Simulation summary

MoH2(EtCp)2 adsorbed on Mo(110)
functional: detailed balance with unit sticking on rev-vdW-DF2
remark: this method missed its lab check on binding energies
log10 of the desorption rate constant in s⁻¹ (200 °C): -33.8
log10 of the desorption rate constant in s⁻¹ (300 °C): -24.7
log10 of the desorption rate constant in s⁻¹ (400 °C): -18.4

Al(N(CH3)2)2Br adsorbed on the Al-terminated Al3Ta(110) surface
functional: detailed balance with unit sticking on r2SCAN+rVV10//rev-vdW-DF2
remark: the same calculation in rev-vdW-DF2 missed its lab check on binding energies
log10 of the desorption rate constant in s⁻¹ (200 °C): -14.9
log10 of the desorption rate constant in s⁻¹ (300 °C): -8.9
log10 of the desorption rate constant in s⁻¹ (400 °C): -4.6

CH2CHCHCO/Ir(211)
functional: detailed balance with unit sticking on RPBE//rev-vdW-DF2
remark: the same calculation in rev-vdW-DF2 missed its lab check on binding energies
log10 of the desorption rate constant in s⁻¹ (200 °C): -6.8
log10 of the desorption rate constant in s⁻¹ (300 °C): -2.4
log10 of the desorption rate constant in s⁻¹ (400 °C): 0.7

adsorbed Al(CH3)ClF on Al/Ir-terminated IrAl(110)
functional: detailed balance with unit sticking on rev-vdW-DF2
remark: this method missed its lab check on binding energies
log10 of the desorption rate constant in s⁻¹ (200 °C): -3.3
log10 of the desorption rate constant in s⁻¹ (300 °C): 0.3
log10 of the desorption rate constant in s⁻¹ (400 °C): 2.9

Al(N(CH3)2)3 adsorbed on Al-terminated γ-TiAl(110)
functional: detailed balance with unit sticking on rev-vdW-DF2
remark: this method missed its lab check on binding energies
log10 of the desorption rate constant in s⁻¹ (200 °C): -8.3
log10 of the desorption rate constant in s⁻¹ (300 °C): -3.5
log10 of the desorption rate constant in s⁻¹ (400 °C): -0.1

Hdmpd adsorbed on Ru(10-11), Hdmpd: 2,4-dimethyl-1,3-pentadiene
functional: detailed balance with unit sticking on optB88-vdW//rev-vdW-DF2
remark: the same calculation in rev-vdW-DF2 missed its lab check on binding energies
log10 of the desorption rate constant in s⁻¹ (200 °C): -9.2
log10 of the desorption rate constant in s⁻¹ (300 °C): -4.2
log10 of the desorption rate constant in s⁻¹ (400 °C): -0.7

SiH3OCH(CH2N(CH3)2)(CH3) adsorbed on Ni/Si-terminated NiSi(010) (axes b < a < c)
functional: detailed balance with unit sticking on rev-vdW-DF2
remark: this method missed its lab check on binding energies
log10 of the desorption rate constant in s⁻¹ (200 °C): 2.6
log10 of the desorption rate constant in s⁻¹ (300 °C): 5.5
log10 of the desorption rate constant in s⁻¹ (400 °C): 7.6

TiBr4 adsorbed on Si/Ti-terminated C54-TiSi2(131) (axes a < b < c)
functional: detailed balance with unit sticking on optB88-vdW//rev-vdW-DF2
remark: the same calculation in rev-vdW-DF2 missed its lab check on binding energies; some starts fell apart, so it may be short-lived
log10 of the desorption rate constant in s⁻¹ (200 °C): -19.2
log10 of the desorption rate constant in s⁻¹ (300 °C): -12.9
log10 of the desorption rate constant in s⁻¹ (400 °C): -8.4

HMe-amd adsorbed on Al-terminated θ-CuAl2(001), HMe-amd: N,N'-dimethylacetamidine
functional: detailed balance with unit sticking on optB88-vdW//rev-vdW-DF2
remark: the same calculation in rev-vdW-DF2 missed its lab check on binding energies
log10 of the desorption rate constant in s⁻¹ (200 °C): -3.2
log10 of the desorption rate constant in s⁻¹ (300 °C): 0.8
log10 of the desorption rate constant in s⁻¹ (400 °C): 3.6

CH3OH on δ-Ni2Si(100), Ni-terminated, in the b < a < c axis setting
functional: detailed balance with unit sticking on rev-vdW-DF2
remark: this method missed its lab check on binding energies
log10 of the desorption rate constant in s⁻¹ (200 °C): 7.9
log10 of the desorption rate constant in s⁻¹ (300 °C): 9.2
log10 of the desorption rate constant in s⁻¹ (400 °C): 10.1

SiCl3CH3 adsorbed on Ni(111)
functional: detailed balance with unit sticking on rev-vdW-DF2
remark: this method missed its lab check on binding energies
log10 of the desorption rate constant in s⁻¹ (200 °C): 11.4
log10 of the desorption rate constant in s⁻¹ (300 °C): 12.1
log10 of the desorption rate constant in s⁻¹ (400 °C): 12.6

SiH2Br2 on Si-terminated tetragonal MoSi2(112)
functional: detailed balance with unit sticking on r2SCAN+rVV10//rev-vdW-DF2
remark: the same calculation in rev-vdW-DF2 missed its lab check on binding energies
log10 of the desorption rate constant in s⁻¹ (200 °C): 11.8
log10 of the desorption rate constant in s⁻¹ (300 °C): 12.5
log10 of the desorption rate constant in s⁻¹ (400 °C): 13.0

adsorbed C2H4 on Co/Si-terminated CoSi2(110)
functional: detailed balance with unit sticking on r2SCAN+rVV10//rev-vdW-DF2
remark: the same calculation in rev-vdW-DF2 missed its lab check on binding energies
log10 of the desorption rate constant in s⁻¹ (200 °C): 0.6
log10 of the desorption rate constant in s⁻¹ (300 °C): 3.5
log10 of the desorption rate constant in s⁻¹ (400 °C): 5.4

CO2 surface species on ScSi(010) with Sc and Si in the topmost layer (axis lengths c < a < b)
functional: detailed balance with unit sticking on optB88-vdW//rev-vdW-DF2
remark: the same calculation in rev-vdW-DF2 missed its lab check on binding energies; the program warned about an electronic state
log10 of the desorption rate constant in s⁻¹ (200 °C): -9.1
log10 of the desorption rate constant in s⁻¹ (300 °C): -4.6
log10 of the desorption rate constant in s⁻¹ (400 °C): -1.5

Hacac adsorbed on Ru/Si-terminated CsCl-type RuSi(110), Hacac: acetylacetone (enol)
functional: detailed balance with unit sticking on r2SCAN+rVV10//rev-vdW-DF2
remark: the same calculation in rev-vdW-DF2 missed its lab check on binding energies
log10 of the desorption rate constant in s⁻¹ (200 °C): 10.2
log10 of the desorption rate constant in s⁻¹ (300 °C): 11.8
log10 of the desorption rate constant in s⁻¹ (400 °C): 12.8

Zn adatom on Rh(111)
functional: detailed balance with unit sticking on rev-vdW-DF2
remark: this method missed its lab check on binding energies
log10 of the desorption rate constant in s⁻¹ (200 °C): -3.7
log10 of the desorption rate constant in s⁻¹ (300 °C): -0.6
log10 of the desorption rate constant in s⁻¹ (400 °C): 1.5

adsorbed CH2CCHC(CH2)OH on the Si-terminated (011) facet of PtSi (axes chosen so that b < a < c)
functional: detailed balance with unit sticking on RPBE//rev-vdW-DF2
remark: the same calculation in rev-vdW-DF2 missed its lab check on binding energies
log10 of the desorption rate constant in s⁻¹ (200 °C): -1.6
log10 of the desorption rate constant in s⁻¹ (300 °C): 1.9
log10 of the desorption rate constant in s⁻¹ (400 °C): 4.3

CH2NH surface species on a NiSi2(111) slab with silicon termination
functional: detailed balance with unit sticking on rev-vdW-DF2
remark: this method missed its lab check on binding energies
log10 of the desorption rate constant in s⁻¹ (200 °C): 3.0
log10 of the desorption rate constant in s⁻¹ (300 °C): 5.5
log10 of the desorption rate constant in s⁻¹ (400 °C): 7.2

adsorbed CH3NH2 on Al/Rh-terminated RhAl(110)
functional: detailed balance with unit sticking on r2SCAN+rVV10//rev-vdW-DF2
remark: the same calculation in rev-vdW-DF2 missed its lab check on binding energies
log10 of the desorption rate constant in s⁻¹ (200 °C): 5.1
log10 of the desorption rate constant in s⁻¹ (300 °C): 7.0
log10 of the desorption rate constant in s⁻¹ (400 °C): 8.4

CH2CHI/Cu(111)
functional: detailed balance with unit sticking on rev-vdW-DF2
remark: this method missed its lab check on binding energies
log10 of the desorption rate constant in s⁻¹ (200 °C): 10.5
log10 of the desorption rate constant in s⁻¹ (300 °C): 11.4
log10 of the desorption rate constant in s⁻¹ (400 °C): 12.0